Calculated properties

[r²SCAN] cubic InAl3As4 (space group P-43m, No. 215), Nb-on-Al substitution (NbAl), alloy with an ordered atomic arrangement (remark: the spin is unsure): Nb local moment for q = -1 (PAW sphere) = 1.72 μB
[r²SCAN] HfSiO4 (space group I41/amd), Nb on Si's site (remark: the spin is unsure): Nb local moment for q = -1 (PAW sphere) = 1.31 μB, Nb local moment for q = -4 (PAW sphere) = 0.54 μB